## interfacial tellurium migration via the Si⁰-Si²⁺-O route in Si(001)/SiO2 (structural model A, entry 10, d_Si-Si = 2.37 Å, θ_Si-O-Si = 138°)
PET-MAD (a learned potential) results
formation energy relative to the atom in crystalline Si: 1.66 eV
migration barrier: 0.0894 eV

## S migration along O–Si⁴⁺–CH2 (CH2 in place of O) in amorphous SiO2 (model E, around 31, Si–O–Si bond angles of 120° and 120°)
r2SCAN (VASP, on a learned potential's structure) results
formation energy relative to the atom in crystalline Si: 0.904 eV
migration barrier: 1.22 eV

## antimony hopping from O-site CH2 via Si⁴⁺ to O, around site 27 (Si-O-Si angles 148° and 131°) in model D of the Si(111)/SiO2 interface
PET-MAD (a learned potential) results
formation energy relative to the atom in crystalline Si: 3.78 eV
energy change in the hop: 1.14 eV

## Ge migration along O-Sn-O with Sn substituting for Si⁴⁺ at a rough Si(001)/SiO2 interface (around site 15, Si-O-Si angles 137° and 172°)
PET-MAD (a learned potential) results
formation energy relative to the atom in crystalline Si: 1.71 eV
energy change in the hop: 0.512 eV

## phosphorus moving along Si³⁺–O–Si³⁺ bridge no. 21 (bond angle 139°) at the interface between SiO2 and (110)-oriented silicon (model E)
PET-MAD (a learned potential) results
formation energy relative to the atom in crystalline Si: 4.58 eV
energy change in the hop: -0.115 eV

## Si hopping along O-Si⁴⁺-O at a Si(111)/SiO2 interface, model A (around 16: Si-O-Si 139° and 152°) at +5.0% strain
PET-MAD (a learned potential) results
formation energy relative to the atom in crystalline Si: 4.16 eV
migration barrier: 0.797 eV

## C hopping along Si⁰-Si³⁺-O at a Si(110)/SiO2 interface, model A (entry 8: Si-Si 2.34 Å, Si-O-Si 134°) at -4.0% strain
PET-MAD (a learned potential) results
formation energy relative to the atom in crystalline Si: 0.453 eV
energy change in the hop: 4.09 eV

## Li hop via O-Si⁴⁺-O (Si(001)/SiO2 interface, model B, around site 28, ∠Si-O-Si 153°/134°, strain ε = -1.5%)
HSE06 (CP2K, on relaxed structures) results
formation energy relative to the atom in crystalline Si: -0.814 eV
energy change in the hop: -0.119 eV

## one N atom moving from O to O past the Al-substituted Si⁴⁺ site at the interface between (110) silicon and SiO2 (model A, Si-O-Si angles of 143° and 157° around site 29) under a strain of -1.2%
PET-MAD (a learned potential) results
formation energy relative to the atom in crystalline Si: 3.54 eV
energy change in the hop: 0.646 eV

## antimony diffusion via O-Si⁴⁺-O around site 105 (Si-O-Si bond angles of 144° and 167°) in +0.5%-strained amorphous SiO2 in the presence of an O vacancy
PET-MAD (a learned potential) results
formation energy relative to the atom in crystalline Si: 3.83 eV
energy change in the hop: -1.07 eV

## Si hopping along CH2(for O)-Si⁴⁺-NH(for O) at a Si(001)/SiO2 interface, model A (around 18: Si-O-Si 144° and 154°)
PET-MAD (a learned potential) results
formation energy relative to the atom in crystalline Si: 3.40 eV
energy change in the hop: 0.593 eV

## P hopping along Ge(for Si³⁺)-O-Si⁴⁺ at a Si(001)/SiO2 interface, model B (across 2: Si-O-Si 125°) at -1.2% strain
HSE06 (VASP, on relaxed structures, arrangements: 3) results
formation energy relative to the atom in crystalline Si: 3.16 eV
energy change in the hop: 1.34 eV